First-principles data

gaseous GaFCl2, name: dichlorofluorogallium by binary-encounter-Bethe (BEB) theory on G0W0 levels//ωB97X-D3(BJ) (remark: this method missed its lab check) => peak total electron-impact ionisation cross-section 9.75 Å²
unsupported (-111) nanosheet comprising 6 cationic layers of m-Hf0.5Zr0.5O2 (P21/c), Hf–Zr plane-alternated film, bare, 2 Dy_Hf and 1 V_O per cell of area 44 Å², dopants in the middle layers by r2SCAN+rVV10 (remark: not checked against measurements) => average bond-vector distortion on doping, cation layer 1 from the surface, two-face average 0.06 angstrom, average bond-vector distortion on doping, cation layer 2 from the surface, two-face average 0.09 angstrom, average bond-vector distortion on doping, cation layer 3 from the surface, two-face average 0.31 angstrom
hydroxylated (-111) surface of monoclinic HfO2 with 2.3 terminal OH/nm² and 2.3 bridging OH/nm², band of the bend of OH bonded to Hf (one mode per cell) at the reacting site before the step O-H* + Si2Cl6 → O-Si(SiCl3)Cl2* + HCl (SiCl3 = trichlorosilyl), 1.3 nm² surface cell by rev-vdW-DF2 (remark: such values missed their lab check in r2SCAN+rVV10) => harmonic wavenumber 682 cm-1
3C-silicon carbide [#216], platinum-on-silicon substitution (Pt_Si), net magnetization 0 μB (q = +2), 1 μB (q = +1) by DD-r2SCAN (remark: the same atoms are lower as another defect; such values missed their lab check) => vertical PL energy, conduction band electron captured by the defect at q = +2 1.49 eV, vertical defect-to-conduction-band transition energy, initial charge +1 2.06 eV, vertical emission energy for radiative hole capture at charge state +1 0.54 eV, vertical photoionization energy for hole emission from charge state +2 1.11 eV
a free-standing (101) film of 8 cation layers cut from polar orthorhombic (Pca21) ZrO2, polar axis c, with 2 H2O taken up on each face and 1 × (H⁺ taken off on the positive face and H⁺ added on the negative face) per 37 Å² cell by r2SCAN on r2SCAN+rVV10 geometries (remark: not checked against measurements; the bare film is only metastable) => energy change per cell on H2O uptake, relative to the bare film (negative if favourable) -7.804 eV
Ta4N5 [#87], vanadium-on-tantalum substitution by r²SCAN => Bader charge on V 1.57 e, V magnetic moment 1.35 Bohr magnetons, Ω_rel -2.3 Å³, d_min(V-N) 2.03 angstrom
(111)-oriented polar orthorhombic HfO2 (space group Pca2_1) between short-circuited (0001)-oriented ruthenium electrodes, 6 cation planes thick, hcp Ru strained to fit the film, abrupt single-domain model, polarization counted from cubic fluorite, with 1/2 O removed for each outermost cation at its top interface, at the top electrode by TASK on r2SCAN+rVV10 geometries (remark: the same calculation in r2SCAN+rVV10 missed its lab check; includes any change in the interface's bonding) => ferroelectric modulation of the electron barrier height (polarisation away from minus towards the electrode) 0.10 eV
CN/θ-CuAl2(101) (Al/Cu-terminated), supercell area of 1.41 nm² by r2SCAN+rVV10//rev-vdW-DF2 (remark: not checked against measurements; the surface itself rearranges) => Ē_f per adsorbate (θ = 4.3 nm⁻², zero of energy: CH4(g), NH3(g), H2(g)) 2.54 eV
Si2H6 adsorbed on Co/Si-terminated CoSi(100) precovered with 1.3 iPr-amd per nm², 1.56 nm² cell, iPr-amd: N,N'-diisopropylacetamidinate by optB88-vdW//rev-vdW-DF2 (remark: the same calculation in rev-vdW-DF2 missed its lab check on clean surfaces; it may split as it lands; an adsorbed state may be short-lived; the clean surface's cell may differ in width) => adsorption energy relative to that on the clean surface (positive = destabilized) -0.04 eV
a-Ga2O3, O atom (of a hydroxyl; neighbours Ga at 1.92 Å (which has 3 O), Ga at 1.96 Å (5 O); H at 0.978 Å; 0.98 Å from the defect) at interstitial H (charge -1; as a hydroxyl; nearest metals Ga at 2.5 Å, Ga at 2.5 Å, Ga at 2.8 Å, Ga at 2.9 Å and Ga at 3.1 Å) by r²SCAN (remark: such values missed their lab check; a learned potential made the glass; metals trap two of the electrons) => ¹⁷O NMR quadrupolar coupling parameter C_Q 6.87 MHz, quadrupolar asymmetry parameter ηQ 0.32
HO2⁻-induced Si–N scission in Si(CH3)2(NH2)-NHSiH3 (a cluster mimicking SiCN) in aqueous medium via a pathway that preserves the reagent's O–O bond, 3 additional explicit water molecules, 1 M etchant, associative pathway, not the lowest path found by ωB97M-V/SMD//B3LYP-D4 (remark: this method missed its lab check; ωB97M-V's Si-N barriers are far below those from measured etch rates) => overall free-energy barrier ΔG‡ (25 °C, largest climb from the reactants or any earlier minimum) 82.2 kJ/mol
amorphous In-Ga-Zn-O (In:Ga:Zn = 4:1:1), O atom (bonded to 3 In and 1 Ga at 1.89 to 2.54 Å), pristine structure from quench run 6 by r2SCAN with semicore states (remark: such values missed their lab check; a learned potential made the glass) => ¹⁷O NMR quadrupolar coupling parameter C_Q -3.16 MHz
magnesium and molybdenum co-doped AlN, hexagonal BN-like polymorph with planarity enforced, 6.25% and 2.08% of cation sites respectively, relaxed lattice parameters and positions (zero stress), one Al44Mg3MoN48 SQS, no configurational averaging by PBEsol (remark: not checked against measurements) => lattice constant a 3.320 angstrom, unit-cell edge c 4.167 angstrom
5-atom antimony cluster supported on monolayer SnS2 in the 1T phase, lowest total energy among the structures sampled, no cluster-surface reaction by PBEsol (remark: the same calculation in r2SCAN+rVV10 missed its lab check; a cluster changed between flat and heaped in this method) => Eb = [n E_adatom/slab − E_cluster/slab − (n − 1) E_slab]/n 1.13 eV, energy to remove one atom from the cluster as an isolated adatom 1.13 eV, per-atom atomization energy of the supported cluster, to free atoms and the bare surface 2.68 eV, energy cost of dividing into two surface-bound clusters with 3 and 2 atoms 1.90 eV
aluminum antimonide [#216], primary Sb recoil, 144-atom simulation box at 0 K, one trajectory at recoil energy 14.3 eV, 4 bonded Al neighbours, knock-on along [0.17 -1 0.01] at 48° to the direction towards one of them, Al atom 4.8 Å forward along the recoil axis and 1.8 Å off it by PBEsol on r2SCAN geometries (remark: not checked against measurements) => stored energy E_stored of the displacement damage after structural relaxation 5.97 eV
non-crystalline Ga-Zn oxide of metal composition Ga:Zn = 1:1, O atom (neighbours Ga at 1.80 Å (which has 4 O), Zn at 1.91 Å (4 O), Zn at 1.91 Å (4 O); 3.32 Å from the defect) at an O vacancy (charge +2; the missing O was bonded to 1 Ga and 2 Zn; nearest metals Zn at 2.5 Å, Zn at 2.5 Å, Ga at 2.8 Å, Ga at 3.1 Å and Ga at 3.4 Å) by r2SCAN ΔSCF (remark: not checked against measurements; a learned potential made the glass; includes a lasting rearrangement of the glass; without the cell's charged background, about 0.2 eV higher per unit of positive charge) => ΔBE(O 1s) relative to the O mean in the defect-free film -0.28 eV
zinc blende gallium arsenide, antisite gallium on the arsenic sublattice (Ga_As), net magnetization 3 μB (q = +1), 2 μB (q = 0) by DD-r2SCAN + one-dimensional multiphonon theory with HSE06 coupling (remark: the spin is unsure; such values missed their lab check badly, and real capture can be far faster) => direct non-radiative multiphonon capture cross-section for holes at room temperature, defect initially in charge state 0 1.4e-14 cm²
hydroxylated (101) surface of α-cristobalite SiO2, 4.9 OH nm⁻², all single silanols, reaction O-WCl4* + BH3 → O-WHCl3* + BH2Cl (ligand swap with a co-reactant; following O-H* + WCl5 → O-WCl4* + HCl; the grafted W is bonded to one O and one OH of the surface), 1.63 nm² supercell by transition-state theory on RPBE//r2SCAN+rVV10 (remark: not checked against measurements; a lower path may exist) => log10 of the rate constant in s⁻¹ from the adsorbed state at 100 °C 5.1, log10 of the rate constant in s⁻¹ from the adsorbed state at 200 °C 7.1, log10 of the rate constant in s⁻¹ from the adsorbed state at 300 °C 8.4, log10 of the rate constant in s⁻¹ from the adsorbed state at 400 °C 9.3
non-crystalline Ga-Zn oxide of metal composition Ga:Zn = 1:5, O atom (bonded to 1 Ga and 3 Zn at 1.83 to 2.04 Å), pristine structure from quench run 6 by r2SCAN with semicore states (remark: such values missed their lab check; a learned potential made the glass) => ¹⁷O NMR quadrupolar coupling parameter C_Q 2.76 MHz
HZO [#7], sulfur-on-oxygen substitution (S_O), O site, 2 Hf + 1 Zr neighbours at a mean 2.11 Å, net moment 1 μB at charge +3 and 0 μB at charge +2, metastable form at charge +2 by HISS (remark: one charge is never the lowest (negative U); such values missed their lab check) => vertical PL energy, conduction band electron captured by the defect at q = +3 3.36 eV, vertical defect-to-conduction-band transition energy, initial charge +2 6.48 eV
amorphous In-Ga-Zn-O (In:Ga:Zn = 3:1:2), Ga atom (bonded to 4 O; 3.85 Å from the defect) at an O vacancy (charge +2; the missing O was bonded to 3 In; nearest metals In at 2.5 Å, In at 2.6 Å, In at 3.0 Å, Zn at 3.2 Å and Zn at 3.4 Å) by HSE06 on r2SCAN geometries (remark: such values missed their lab check; a learned potential made the glass) => ⁷¹Ga quadrupolar coupling constant C_Q -9.7 MHz
NiGe [Pnma], MnP-type structure, axes b < a < c, in tension along [001], other stresses relaxed by r²SCAN => bond length d of the most stretched Ni–Ni pair at a tensile strain of 0% 2.817 angstrom, bond length d of the most stretched Ni–Ni pair at a tensile strain of 1% 2.845 angstrom, bond length d of the most stretched Ni–Ni pair at a tensile strain of 2.5% 2.881 angstrom, bond length d of the most stretched Ni–Ni pair at a tensile strain of 5% 2.950 angstrom, bond length d of the most stretched Ni–Ni pair at a tensile strain of 6.2% 3.003 angstrom, bond length d of the most stretched Ni–Ni pair at a tensile strain of 6.9% 3.036 angstrom
non-crystalline In-Zn oxide of metal composition In:Zn = 1:2, O atom (bonded to 4 Zn; 3.17 Å from the defect) at an O vacancy (charge +2; the missing O was bonded to 1 In and 3 Zn; nearest metals Zn at 2.3 Å, In at 2.4 Å, Zn at 2.8 Å, Zn at 2.9 Å and Zn at 3.0 Å) by LAK on r2SCAN geometries (remark: such values missed their lab check; a learned potential made the glass) => ¹⁷O NMR quadrupolar coupling parameter C_Q 4.67 MHz
diamond-cubic germanium [#227], indium-vacancy complex (V_Ge–In_Ge), at the measured lattice, charge -2, spin 1/2, about C2h symmetry, nucleus: Ge with 4 Ge at 2.44 to 2.45 Å, 4.13 Å from the atom with the most spin, mean of 4 alike, the higher in isotropic coupling's size of 2 such by HSE06 (remark: probably depends on the cell's size; sensitive to the k-mesh; the isotropic part lacks core polarization) => ⁷³Ge isotropic HF parameter a -3.08 MHz, ⁷³Ge dipolar hyperfine constant T (A∥ = a_iso + 2T) -0.94 MHz
LiF(100), ligand transfer F* + BFCl2 → Cl* + BF2Cl, which hands Cl to a top Li atom (originally bonded to 5 F), 1.18 nm² cell by rev-vdW-DF2//r2SCAN+rVV10 (remark: r2SCAN+rVV10 missed its lab check on barriers; a higher saddle may lie on the way; a lower path may exist; the saddle covers only a later part of the step) => forward activation barrier starting from the adsorbed reactant 0.52 eV, transition state energy with respect to the separated reactants -0.21 eV
HfO2/SiO2 on Si0.75Ge0.25(001) strained to Si, Si atom (bonded to 3 Si at 2.36 Å and 1 Ge at 2.44 Å; 3.8 Å from the defect's centre; 7.4 Å into the Si0.75Ge0.25 from the Si0.75Ge0.25/SiO2 interface at the channel's upper face) at a Si vacancy (charge -2; 7.3 Å into the Si0.75Ge0.25 from the Si0.75Ge0.25/SiO2 interface at the channel's upper face) in a stack by r2SCAN ΔSCF on HSE06 geometries (remark: atoms' shifts narrowly missed their lab check; one small model of the interface; the alloy is an ordered stand-in; an unsure alignment; the frozen core made Si's shifts 12% too large in test molecules) => Si 2p core-level shift (CLS) from the mean binding energy inside the Si0.75Ge0.25 in the absence of the defect -0.79 eV
BAs (F-43m) with Cd on 3.12% of the B sites (1.1×10²¹ cm⁻³), periodic array of neutral dopants, at the undoped r2SCAN lattice, no spin-orbit coupling by r²SCAN (remark: the same calculation in HSE06 missed its lab check) => calculated band gap change of the undoped host at the same hole concentration in a jellium background 0.019 eV, hole optical effective mass (undoped host, same hole concentration, jellium background) 0.348 m_e, unscreened free-carrier plasma energy of the dopant-free host under p-type jellium doping to the same carrier concentration 2.13 eV
product complex of the gas-phase abstraction Sc(Me-amd)3 + OH → Sc(CH3NC(CH3)NCH2)(Me-amd)2 + H2O, doublet; Me-amd: N,N'-dimethylacetamidinate by PBE0-D3(BJ)//ωB97X-D3(BJ) (remark: not checked against measurements) => H(298 K) − ΣH(free reactants, 298 K) -174.2 kJ/mol
the reaction (EtCp)* + O* → cyclo[C(CHCH3)CHCHCHCH]* + OH* on Rh(100) by optB88-vdW//rev-vdW-DF2 (remark: the same calculation in rev-vdW-DF2 missed its lab check; a lower path, on which other bonds change too, may exist) => E_act vs. separately adsorbed reactants 0.83 eV
2H-tungsten diselenide, titanium-on-tungsten substitution (Ti_W), net magnetization 1 μB (q = -1), 0 μB (q = -2) by DD-r2SCAN (remark: an unsure charge correction; such values missed their lab check) => structural relaxation energy of the q = -1 state from the atomic positions of the q = -2 state 0.02 eV, Huang–Rhys S of the final charge state -1 after a vertical transition at the geometry of charge state -2 1.2, effective vibrational energy ħΩ of the charge -1 state along the -1/-2 configuration coordinate 16 meV, structural relaxation energy of the q = -2 state from the atomic positions of the q = -1 state 0.02 eV, Huang–Rhys S of the final charge state -2 after a vertical transition at the geometry of charge state -1 1.2, effective vibrational energy ħΩ of the charge -2 state along the -1/-2 configuration coordinate 17 meV
amorphous In-Ga-Zn-O (In:Ga:Zn = 3:2:1), O atom (bonded to 2 In, 1 Ga and 1 Zn; to 3 In, 1 Ga and 1 Zn without the defect; 3.92 Å from the defect) at interstitial H (charge -1; as a hydroxyl; nearest metals Ga at 2.3 Å, Ga at 2.5 Å, In at 2.6 Å, In at 3.1 Å and In at 3.2 Å) by HSE06 on r2SCAN geometries (remark: such values missed their lab check; a learned potential made the glass; metals trap two of the electrons, and in HSE06 such forms are almost never as stable as charge +1; includes a lasting rearrangement of the glass) => ¹⁷O NMR quadrupolar coupling parameter C_Q 2.70 MHz
SiH2Cl2 + HBr → SiH2BrCl + HCl (gas-phase protonolysis) by ωB97M-V//ωB97X-D3(BJ) => enthalpy change of the reaction at 298 K 5.8 kJ/mol, molar Gibbs energy change on reaction at 100 °C and a pressure of 1 bar 3.8 kJ/mol, molar Gibbs energy change on reaction at 200 °C and a pressure of 1 bar 3.2 kJ/mol, molar Gibbs energy change on reaction at 300 °C and a pressure of 1 bar 2.6 kJ/mol, molar Gibbs energy change on reaction at 400 °C and a pressure of 1 bar 2.1 kJ/mol